DFT results

Compound  Symmetry  System  Functional  Remark  Result
Pt5TiP  P4/mmm  neutral titanium vacancy, calculated in a cell of 28 atoms  r2SCAN  doubtful  average DOS within approximately ±0.4 eV of the Fermi level 0.315 states/eV per atom
HfSr3Ge2O9  P-3m1  gallium-for-germanium substitution, 1 out of 6  r2SCAN  -  maximum local spin moment 0.059 μ_B
Sn2VSe6  P-31m  freestanding sheet, 1-layer slab  r2SCAN+rVV10  doubtful: it includes the strain energy of another functional's geometry  enthalpy of formation -0.43 eV per atom
BeZnSn2As4  I-4  (100) surface, 8.6 Å film  PBEsol  -  ionisation energy 4.72 eV
Sn2PtIrMg4  P-6m2  manganese-for-iridium substitution, 1 out of 4  LDA  doubtful  total magnetization of the cell 2.021 μ_B
(010)-oriented TeSe surface  P212121  thickness t = 6.6 Å  HSE06  doubtful: this k-mesh is coarse for a metal  conduction band minimum below the vacuum level 3.98 eV
(100)-oriented Li2RbF3 surface  Immm  thickness t = 7.7 Å  mBEEF  -  calculated VBM–CBM gap 6.42 eV
SnTiBa2O6  Fm-3m  -  PBEsol  -  incompressibility 166 GPa
Cu2SeS  P21  -  HSE12s  -  average DOS within approximately ±0.4 eV of the Fermi level 0.051 states/eV per atom
LiCaBi  Pnma  (100) surface, 3.8 Å film  r2SCAN+D3(BJ)-ATM  -  ionisation energy 3.01 eV
chalcopyrite-type CuPN2  -  aluminum-for-phosphorus substitution, 1 out of 8  r2SCAN  -  total magnetization of the cell 2 μ_B; maximum local spin moment 0.207 μ_B
MoZr2Hf2C5  R3m  neutral carbon vacancy (site 4 of 5), 30-atom supercell, elemental reference states  r2SCAN  -  E_form -0.40 eV
Ag2BeI4  I-42m  -  DD-RSH-CAM  -  calculated largest spacing between adjacent energy levels near the Fermi level 4.668 eV; calculated energy of the lowest unoccupied state relative to the highest occupied state 4.668 eV
Al9Y2Sr  R-3m  potassium-for-strontium substitution, 1 out of 4  r2SCAN+SOC  -  ΔE_sub 1.37 eV
(101)-oriented Ag5ScY4 surface  P4/mmm  thickness t = 10.3 Å  PBEsol  -  calculated VBM–CBM gap 0.00 eV
PtRu4  P63/mmc  gold-for-platinum substitution, 25% Au doping  r2SCAN  -  cell length a 2.720 Å; c 21.81 Å; ⟨dNN⟩ (dopant site, 12-fold coordination) 2.807 Å; relative change in volume per atom 0.815 %